r²SCAN+rVV10 run on Pca2₁ ZrO2 with Al on 3.12% and Ta on 3.12% of the cation sites, stress-free, one SQS (Zr30AlTaO64), homogeneous switching, polar layers become spacers and spacers become polar (remark: not checked against measurements; the band's highest image may be no saddle; another path to the same state is lower) finished: energy barrier to polarisation reversal, ΔE_b = 79.8 meV per formula unit